Crystal & Case & Functional & Remark & Result \\
\hline
uncovered (110) face of molybdenum & C atom (bonded to 2 H and O, and to 2 Mo of the surface) of intact adsorbed HCHO, adsorbed at a surface density of 0.89 × 10¹⁴ per cm² & r2SCAN+rVV10 & - & min. C-H bond distance 1.10 Å; distance from C to its farthest bonded H neighbor 1.14 Å; d(C–O) 1.43 Å; shortest C–Mo bond length to the surface 2.27 Å; maximum C–Mo bond distance to the substrate 2.45 Å; vertical distance above the highest heavy atom of the adsorbate-free surface 1.7 Å \\
bare α-Al2O3(0001) & C atom (bonded to 3 H and N; one of 6 alike) of intact adsorbed Al(NMe2)3, coverage 0.73 per nm² & r2SCAN+rVV10 & partly dissociated, with a bond stretched by over 18% & min. C-H bond distance 1.09 Å; distance from C to its farthest bonded H neighbor 1.10 Å; d(C–N) 1.48 Å; vertical distance above the highest heavy atom of the adsorbate-free surface 2.6 Å \\
H-covered Ru(0001) (θ = 1 ML, fcc sites) & C atom (in a molecule with no bond to the surface; bonded to 2 H, N and C; one of 2 alike) of intact adsorbed trimethyl(pyrrolidino)silane, adsorbed at a surface density of 0.99 × 10¹⁴ per cm² & r2SCAN+rVV10 & - & min. C-H bond distance 1.09 Å; distance from C to its farthest bonded H neighbor 1.10 Å; d(C–N) 1.47 Å; bonded C–C distance 1.53 Å; vertical distance above the highest heavy atom of the adsorbate-free surface 3.9 Å \\
pristine monoclinic HfO₂(1̄11) & C atom (in C4H10N; bonded to 2 H, N and C; one of 2 alike) of the adsorbed product of the step SiH2(NEt2)2 → SiH2(NEt2)* + NEt2*, adsorbed at a surface density of 0.76 × 10¹⁴ per cm² & r2SCAN+rVV10 & the product may have lower forms & min. C-H bond distance 1.09 Å; distance from C to its farthest bonded H neighbor 1.10 Å; d(C–N) 1.46 Å; bonded C–C distance 1.53 Å; vertical distance above the highest heavy atom of the adsorbate-free surface 2.0 Å \\
hydroxylated m-ZrO₂(1̄11) at a bridging OH coverage of 4.5 nm⁻² & C atom (bonded to 2 H, N and C) of intact adsorbed (3-aminopropyl)triethoxysilane, adsorbed at a surface density of 0.75 × 10¹⁴ per cm² & r2SCAN+rVV10 & a bond of the surface opens & min. C-H bond distance 1.09 Å; distance from C to its farthest bonded H neighbor 1.10 Å; d(C–N) 1.47 Å; bonded C–C distance 1.52 Å; vertical distance above the highest heavy atom of the adsorbate-free surface 1.9 Å \\